amorphous InGaZnO₄ with a low mass density of 5.53 g cm⁻³, O atom (bonded to 1 Ga and 2 Zn; 1.70 Å from the defect) at an O vacancy holding two H (charge +2; as one H on metal and a hydroxyl; the missing O was bonded to 1 Ga and 2 Zn; nearest metals Ga at 2.1 Å, Zn at 2.2 Å, Zn at 2.5 Å, Zn at 3.3 Å and Ga at 3.9 Å)
functional: r2SCAN
remark: such values missed their lab check; a learned potential made the glass
quadrupole coupling C_Q of ¹⁷O: 3.67 MHz
field-gradient asymmetry η: 0.79

amorphous mixed oxide of indium, gallium and zinc in the atomic proportions 3:1:2, O atom (bonded to 1 In, 1 Ga and 2 Zn at 1.85 to 2.25 Å), melt-quench model no. 3, without defects
functional: HSE06 on r2SCAN geometries
remark: such values missed their lab check; a learned potential made the glass
quadrupole coupling C_Q of ¹⁷O: -2.95 MHz

amorphous mixed oxide of indium, gallium and zinc in the atomic proportions 1:2:1, O atom (bonded to 1 In and 2 Ga; 2.48 Å from the defect) at an O vacancy holding one H (charge -1; as H on metal; the missing O was bonded to 1 In, 1 Ga and 1 Zn; nearest metals Ga at 1.7 Å, In at 2.1 Å, Zn at 2.5 Å, Ga at 2.9 Å and Ga at 3.1 Å)
functional: LAK on r2SCAN geometries
remark: such values missed their lab check; a learned potential made the glass; it may ionize in a larger cell; metals trap two of the electrons, and in HSE06 such forms are almost never as stable as charge +1
quadrupole coupling C_Q of ¹⁷O: 5.01 MHz